DFT results

surface reaction SiH3F_ads → SiH2F_ads + H_ads on single-crystal Mo(321) | harmonic transition-state theory on r²SCAN+rVV10//rev-vdW-DF2 (remark: the same calculation in rev-vdW-DF2 missed its lab check on barriers; it probably has a faster way to split) | log10 of the rate constant of the forward reaction in s⁻¹ at 200 °C 12.8 | log10 of the rate constant of the forward reaction in s⁻¹ at 300 °C 12.8 | log10 of the rate constant of the forward reaction in s⁻¹ at 400 °C 12.8 | log10 of the reverse rate coefficient in s⁻¹ per surface site at 300 °C, for unit coverages of the reacting species 2.6 | log10 of the reaction probability per gas-surface collision at 300 °C 0.0
elementary step HCl(ads) + O(ads) → OH(ads) + Cl(ads) on Ru(0001) | harmonic transition-state theory on RPBE//rev-vdW-DF2 (remark: a lower minimum lies just before the saddle) | log10 of the forward rate coefficient in s⁻¹ per surface site at 200 °C, for unit coverages of the reactants 12.3 | log10 of the forward rate coefficient in s⁻¹ per surface site at 300 °C, for unit coverages of the reactants 12.2 | log10 of the forward rate coefficient in s⁻¹ per surface site at 400 °C, for unit coverages of the reactants 12.1